Simulation summary

Compound; Symmetry; Functional; Remark; E_f [eV atom⁻¹]
Sc3Te2S2; C2/m, monoclinic; N12; doubtful: it includes the strain energy of another functional's geometry; -1.45
Cu2MoSe4; I-42m, tetragonal; DFT-r2SCAN; doubtful: it includes the strain energy of another functional's geometry; -0.43
HfIr5Al4; P4/mmm, tetragonal; PET-OMat-S (machine-learned potential); -; -0.97
Mn7CuO8; P4/mmm, tetragonal; r2SCAN+rVV10; not the ground state; -1.76